Compound & Space group & Case & Method & Remark & Result \\
\hline
hexagonal AuAg3(0001) & P63/mmc, #194 & 9.6 Å slab & DFT (PBE) & doubtful & density of states within about 0.2 eV of the Fermi level 0.207 states/eV per atom \\
Cu3Ga & P63/mmc & (0001) surface, 8.5 Å film & DFT (r2SCAN) & - & density of states within about 0.2 eV of the Fermi level 0.335 states/eV per atom \\
1T-NiTe2 & P-3m1 & - & DFT-LDA & - & density of states within about 0.2 eV of the Fermi level 0.575 states/eV per atom; mean Fermi velocity 5.596 10⁵ m/s \\
tetragonal LaFeSi(100) & P4/nmm, #129 & 6.1 Å slab & vdW-DF-C09 & - & density of states within about 0.2 eV of the Fermi level 1.020 states/eV per atom; spin polarisation near the Fermi level -33.67 %; largest spin moment on one atom 1.296 μB \\
CrB-type CaSi & Cmcm & (001) surface, 7.7 Å film & DFT (PBEsol) & - & density of states within about 0.2 eV of the Fermi level 0.495 states/eV per atom \\
monoclinic TiWGa6(010) & C2/m, #12 & 3.8 Å slab & DFT (PBE) & - & density of states within about 0.2 eV of the Fermi level 0.732 states/eV per atom \\
BaHfZn2 & P4/mmm & - & rev-vdW-DF2 & - & density of states within about 0.2 eV of the Fermi level 0.677 states/eV per atom; mean Fermi velocity 3.980 10⁵ m/s \\
C54 TiSi2 & Fddd & - & DFT (PBE) & - & density of states within about 0.2 eV of the Fermi level 0.367 states/eV per atom \\